Simulation summary

PBEsol on HSE06 geometries predicts that a ruthenium-on-aluminum substitution (RuAl) in sapphire (aluminum oxide) (charge +1, spin 1, about C1 symmetry, nucleus: O with 3 Al at 1.86 to 2.02 Å and 1 Ru at 1.95 Å, 1.95 Å from the atom with the most spin) has an isotropic ¹⁷O hyperfine coupling a of -1.36 MHz, an axial ¹⁷O hyperfine coupling b (A∥ = a + 2b) of 4.32 MHz and a net spin on the atom (in its Voronoi cell) of 0.102 electrons. HSE06 gives a lanthanum–yttrium defect pair (LaZr–YZr) in zircon-type ZrSiO4 (charge 0, spin 1, about C1 symmetry, nucleus: La with 8 O at 2.30 to 2.48 Å, part of the defect, 4.85 Å from the atom with the most spin) (remark: the defect's images may have set the spin's place; the isotropic part lacks core polarization) a principal ¹³⁹La hyperfine value (smallest in size) of 2.27 MHz, a principal ¹³⁹La hyperfine value (middle in size) of 15.2 MHz and a principal ¹³⁹La hyperfine value (largest in size) of 51.1 MHz. RPBE predicts that nickel at the Σ3 (112)[1-10] symmetric tilt grain boundary in fcc rhodium (one impurity atom per 0.71 nm²) (remark: only its sign in r2SCAN was checked against measurements) has a Rice-Wang change in the work of separation per solute atom (negative if embrittling) (solute at its most stable site on either fracture surface) of -0.11 eV. HSE06 predicts that an interstitial molybdenum atom (Mo_i) in Si2CN4 (silicon carbodiimide nitride) (Aea2) has a distance from the Mo atom to its nearest neighbour, N (charge +3) of 2.12 Å, a distance from the Mo atom to its nearest neighbour, N (charge +2) of 2.03 Å, a distance from the Mo atom to its nearest neighbour, N (charge +1) of 1.99 Å, a distance from the Mo atom to its nearest neighbour, N (charge 0) of 2.01 Å, a distance from the Mo atom to its nearest neighbour, C (charge -1) of 2.10 Å and a distance from the Mo atom to its nearest neighbour, C (charge -2) of 2.04 Å. r2SCAN on r2SCAN+rVV10 geometries gives an O atom (bonded to O, and to N of the surface) of intact adsorbed O3 on aminated monoclinic HfO2(001) slab with 3.8 NH2 and 3.8 OH per nm², both in bridge sites (surface coverage 0.95 nm⁻²) (remark: the surface is metastable, as it has a lower form; at best metastable, as a reacted form is lower; a bond of the surface opens; less sure, as electrons probably drifted into a level that the hole pulls down) a Bader charge of O (with the core hole, counting its charge) of -0.11 e and an adsorbate's gain of Bader electrons with the core hole (which overstates the charge transfer) of 0.52. r²SCAN gives (Mg, Si)-codoped w-Al0.67Sc0.33N with Mg on 4.17% and Si on 4.17% of cation sites (0 GPa, one Al28Sc16Si2Mg2N48 quasirandom supercell, spatially uniform +P to −P switching through P6_3/mmc) (remark: not checked against measurements) a switching barrier of 92.1 meV per formula unit, an energy of the reversed state relative to the start, with the dopants left in place of 3.4 meV per formula unit and a spontaneous polarization (half the charge switched along c) of 112.4 μC/cm². PBEsol on r2SCAN geometries gives vacancy-assisted tin migration in NbN (niobium nitride) (P-6m2) (substitutional on the N site, paired with V_N) (remark: the same calculation in r2SCAN missed its lab check; an upper bound) an activation energy of diffusion at a fixed vacancy concentration of 3.16 eV. r2SCAN+rVV10 on rescaled r2SCAN geometries predicts that migration of the argon interstitial in AuAl2 (purple plague) (Fm-3m) (via a kick-out step in which Ar replaces a lattice Al atom) (remark: not checked against measurements) has a migration barrier for diffusion in three dimensions (without zero-point energy) of 0.46 eV and a migration barrier for diffusion in three dimensions (with zero-point energy from r2SCAN) of 0.44 eV.